DFT results

formula	system	method	remark	back-reaction barrier from the surface-bound products [eV]	overall activation energy (maximum energy increase from any state to any later state, including desorption) [eV]
hydroxylated α-cristobalite SiO2(101) (single silanols, 4.9 OH/nm²)	reaction O-Mg(C5H5)* + N2H4 → O-Mg(NHNH2)* + CpH (co-reactant's ligand exchange; following O-H* + MgCp2 → O-Mg(C5H5)* + CpH; the grafted Mg is bonded to one O and one OH of the surface), 1.63 nm² surface cell	rev-vdW-DF2//r²SCAN+rVV10	r2SCAN+rVV10 missed its lab check on barriers; a lower path may exist; other bonds change too	0.53	1.16